First-principles data

Ru/Ag(100), single adatom at a close-packed step | transition-state theory on r2SCAN+rVV10 (remark: this method missed its lab check on barriers; the adatom is metastable, as it's lower once it enters or rearranges the surface) | Γ_hop per path for step descent at 25 °C: 1.6e-06 s⁻¹ | Γ_hop per path for step descent at 100 °C: 0.0080 s⁻¹ | Γ_hop per path for step descent at 250 °C: 130 s⁻¹ | Γ_hop per path for step descent at 400 °C: 29000 s⁻¹